DFT results

[LAK] Mg2 S1 Te1 (space group No. 160), (0001) biaxial strain, ε = +1.5%: volume = 28.8 Å^3/atom
[DFT (r2SCAN)] Zr4NiPd (space group P4/mmm): calculated density = 7.614 g cm⁻³, mean NN distance = 2.848 Å, lattice constant a = 3.274 Å, unit cell dimension c = 10.79 Å, average of the 8 shortest interatomic distances from the Ni site = 2.801 Å
[DFT (PBEsol)] Mg1 Te3 Zn2 (space group No. 36): computed bandgap = 1.65 eV
[DFT-LDA] Ag4SiGeSe6 (space group Cm) (remark: doubtful: it includes the strain energy of another functional's geometry): formation energy = -0.10 eV per atom
[DFT (PBEsol)] rock-salt SnTe (space group No. 225), (111) biaxial strain, ε = -1%: lattice constant a = 6.251 Å, calculated density = 6.700 g cm⁻³, mean NN distance = 3.126 Å, minimum first-shell distance around Sn = 3.126 Å, longest Sn–X distance (X = first-shell neighbor) = 3.126 Å, (111) out-of-plane strain = 1.026 % [observed: unstrained SnTe (NaCl type, Fm-3m): a = 6.325 Å; unstrained SnTe (cubic, Fm-3m): density 6.5 g/cm³ (298 K)]
[DFT (r2SCAN)] Bi1 Br6 Li1 Na2 (space group No. 146): lowest ω_opt(Γ) (< 0 if imaginary) = 43.85 cm^-1, direction-averaged optical dielectric constant = 3.296, zero-frequency electronic refractive index (directional average) = 1.815, double refraction (n_e − n_o) = -0.131
[HSE12s] Fe7Al2 (space group P-3m1): volume = 13.6 Å^3/atom
[DFT (r2SCAN)] In1 Mg2 Ru3 (space group No. 65) (remark: without LO-TO splitting): top zone-centre optical mode = 333 cm^-1
[hybrid DFT (HSE06)] C1 Nb1 Ru1 Zr1 (space group No. 186) (remark: without LO-TO splitting): top zone-centre optical mode = 600 cm^-1
[DFT (r2SCAN)] Al1 As1 O4 (space group No. 227): m_e* = 0.37 m_e
[DFT (r2SCAN)] RbNaAuSb (space group Ama2): formation energy = -0.52 eV per atom
[WC] TiPtCu4 (space group F-43m): formation energy = -0.28 eV per atom